Calculated properties

| compound | space group | theory | remark | result |
|---|---|---|---|---|
| MgHf2In5 | Pbam | r²SCAN | - | mean Bader atomic volume of magnesium 6.5 Å^3; mean Bader atomic volume of hafnium 19.1 Å^3; mean Bader atomic volume of indium 25.6 Å^3 |
| strontium dioxide | I4/mmm | HSE | - | theoretical band gap E_g 4.68 eV |
| Zr2CuSi2 | C2/m | r²SCAN | - | Cu–Si nearest-neighbor distance 2.32 Å; smallest silicon–silicon separation d_min 2.39 Å; Zr–Si nearest-neighbor distance 2.75 Å |
| CoCrS2 | P-4m2 | r2SCAN+rVV10 | - | ε_2^inter(0.5 eV) 6.8; ε_2^inter(0.75 eV) 4.7; ε_2^inter(1 eV) 9.0; ε_2^inter(1.25 eV) 11; ε_2^inter(1.5 eV) 7.7; ε_2^inter(2 eV) 7.7 |
| TaNi4Al5 | P4/mmm | r²SCAN | - | mean Bader atomic volume of tantalum 19.7 Å^3; mean Bader atomic volume of nickel 18.0 Å^3; mean Bader atomic volume of aluminum 7.0 Å^3 |
| Y4ScSb5 | I4/m | r2SCAN+rVV10 | metallic, and in good metals electrons carry most of the heat | B/G 1.64; longitudinal sound velocity 4.54 km/s; transverse sound velocity 2.63 km/s; v_m 2.92 km/s; T_D 284 K; amorphous limit of the lattice thermal conductivity 0.58 W m⁻¹ K⁻¹ |
| KTlMnBr4 | P21/m | r2SCAN+U+rVV10 | - | maximum local spin magnetic moment μ_spin within a sphere 4.39 μ_B |
| TlNpMoO6 | P-31c | r2SCAN+U | - | Mo–O nearest-neighbor distance 1.96 Å; Np–O nearest-neighbor distance 2.08 Å; Tl–O nearest-neighbor distance 2.84 Å |
| C6H11BrN2O | P-1 | r2SCAN+rVV10 | - | theoretical band gap E_g 3.07 eV |
| TaCuAu4 | P4/mmm | r²SCAN | - | plasma frequency ω_p 6.05 eV; RMS Fermi velocity 7.26 ×10⁵ m/s; resistivity–mean free path product (ρλ) 10.4 ×10⁻¹⁶ Ω m²; ω_p,min 4.62 eV; largest principal plasma frequency 6.65 eV; best-axis ρλ 8.69 ×10⁻¹⁶ Ω m² |
| Na5NbO5 | C2/c | r²SCAN | - | dE_g/dP 27.4 meV/GPa; theoretical volume deformation potential of the band gap a_V -1.65 eV; theoretical hydrostatic deformation potential of the lowest direct gap (dE/d ln V) -1.65 eV; B 60.3 GPa |
| La2Pt5Cu5 | Pmmm | r²SCAN | - | 400–700 nm absorption cross section per volume of a sphere in water in the small-particle limit 15 μm²/μm³; 700–1350 nm absorption cross section per volume of a sphere in water in the small-particle limit 4.2 μm²/μm³ |
| BaYB12 | P4/mmm | r²SCAN | - | DOS at E_F 0.070 per eV per atom |
| orthorhombic osmium diboride | Pmmn | r²SCAN | - | stiffness coefficient c11 569 GPa; stiffness coefficient c12 179 GPa; stiffness coefficient c13 129 GPa; stiffness coefficient c22 596 GPa; stiffness coefficient c23 186 GPa; stiffness coefficient c33 790 GPa |
| Ca2NiGe | R3m | r2SCAN+rVV10 | - | 400–700 nm absorption cross section per volume of a sphere in water in the small-particle limit 42 μm²/μm³; 700–1350 nm absorption cross section per volume of a sphere in water in the small-particle limit 8.6 μm²/μm³ |
| Rb3ScPu2S6 | C2/m | r2SCAN+rVV10 | - | size of the spin moment per plutonium atom with spin-orbit interaction included 4.54 μ_B |
| Cd2(SO4)(OH)2 | P21/c | r²SCAN | - | oxygen 2p occupation number per atom 5.0; centre of gravity of the occupied O 2p states with respect to the top of the valence band -2.86 eV |
| YMn4Al8 | I4/mmm | r²SCAN | - | d ln M/d ln V 1.44; B 95.5 GPa |
| CaInP | P3m1 | r2SCAN+rVV10 | - | In–P nearest-neighbor distance 2.68 Å; Ca–P nearest-neighbor distance 2.83 Å |
| ScPd4Ga | C2/m | r²SCAN | - | gallium 4p occupation number per atom 2.2; gallium 4p band centre (filled states only, Fermi level at zero) -3.66 eV |
| Ca3Ag4In4 | Immm | r²SCAN | - | 400–700 nm absorption cross section per volume of a sphere in water in the small-particle limit 19 μm²/μm³; 700–1350 nm absorption cross section per volume of a sphere in water in the small-particle limit 5.7 μm²/μm³ |
| Cs2PbCd2S4 | C2/m | HSE | - | theoretical direct band gap 2.93 eV; theoretical E_gap with SO coupling 2.38 eV; theoretical minimum vertical band gap in the presence of SOC 2.64 eV |
| KZnVCl6 | C2/c | r2SCAN+U+rVV10 | - | mean atoms-in-molecules (AIM) charge on K 0.88 e; mean atoms-in-molecules (AIM) charge on Zn 1.24 e; mean atoms-in-molecules (AIM) charge on V 1.80 e; mean atoms-in-molecules (AIM) charge on Cl -0.65 e |
| Ba2SrAs4 | Fdd2 | r2SCAN+rVV10 | - | stiffness coefficient c11 69.2 GPa; stiffness coefficient c12 25.9 GPa; stiffness coefficient c13 23.6 GPa; stiffness coefficient c22 53.5 GPa; stiffness coefficient c23 27.9 GPa; stiffness coefficient c33 70.9 GPa |
| WCrCo2 | P4/mmm | r²SCAN | - | electric field gradient (EFG) V_zz at cobalt nuclei -1.14 ×10²¹ V/m²; asymmetry parameter of the electric field gradient at Co 0.07; magnitude of C_Q(Co) 11.6 MHz; maximum cobalt nuclear quadrupole resonance (NQR) frequency 2.48 MHz |
| Sm3Mn4Sn4 | Immm | r²SCAN | - | ΔH_f -0.54 eV/atom |
| BaSrMgSi2O7 | P21 | r²SCAN | - | mean Bader atomic volume of barium 24.3 Å^3; mean Bader atomic volume of strontium 17.2 Å^3; mean Bader atomic volume of magnesium 5.2 Å^3; mean Bader atomic volume of silicon 2.9 Å^3; mean Bader atomic volume of oxygen 17.4 Å^3 |
| Er3Fe5O12 | Ia-3d | r2SCAN+U | - | net magnetisation without the 4f contribution 5 μB per formula unit; magnetization excluding 4f moments 0.25 T |
| ordered Mg0.25Cd0.75Te | P-43m | r2SCAN+rVV10 | - | bulk modulus 42 GPa |
| ScAgAl2 | P4/mmm | r²SCAN | - | Ag–Al nearest-neighbor distance 2.92 Å; Sc–Al nearest-neighbor distance 2.92 Å |
| C19H15ClN2O | P-1 | r2SCAN+rVV10 | - | mean atoms-in-molecules (AIM) charge on C 0.10 e; mean atoms-in-molecules (AIM) charge on H 0.15 e; mean atoms-in-molecules (AIM) charge on O -1.23 e; mean atoms-in-molecules (AIM) charge on N -1.31 e; mean atoms-in-molecules (AIM) charge on Cl -0.27 e |
| HfZr2Sn4Sb2 | C2 | r²SCAN | - | CIE L* 82; CIE 1976 a* coordinate -2; CIELAB b* (+ yellow, − blue) 2; CIELAB chroma C* 3 |